First-principles data

formula & symmetry & functional & lowest optical phonon at the zone centre (negative if imaginary) [cm⁻¹] \\
\hline
Ru2FeNb3Ti6 & Cmmm & PET-OMat-S (machine-learned potential) & 126.0 \\
Zn3CdS2Se2 & Pmm2 & PET-MAD-S 1.6 (machine-learned potential) & 47.17 \\
BaSr2ZnTe4 & P2/m & MACE-MPA-0 (machine-learned potential) & -52.08 \\
Zr3Mo3Ge2Si & P-62m & GGA-PBEsol & 118.8 \\
As2O2Te & I4/mmm & GGA-PBEsol & -192.9 \\
BaCuSi2 & Cmcm & r²SCAN & -97.53 \\
In5PtHf & P4/mmm & PET-OMat-S (machine-learned potential) & 55.56 \\
C6H11F6N2P & P21/c & HSE06+D3(BJ) & 19.56 \\